| crystal | symmetry | system | theory | result |
|---|---|---|---|---|
| Sc4AgZn5 | P4/mmm | neutral H interstitial, 40-atom cell | r2SCAN | density of states within about 0.4 eV of the Fermi level 0.574 states/eV per atom |
| Heusler MnCo2Si | - | ruthenium at the cobalt position, 1 of 16 replaced | PBEsol+DMFT | largest lasting moment of a d shell in the paramagnet 3.330 μB; largest instantaneous moment of a d shell 3.526 μB |
| Hf2ZrTiN4 | R-3m | Mo substituting for Hf, 1 in 8 | PBEsol | density of states within about 0.4 eV of the Fermi level 0.348 states/eV per atom |
| Na3GaI4(100) | I4/mmm, #139 | 16.0 Å thin film | BEEF-vdW | ionization potential 5.27 eV |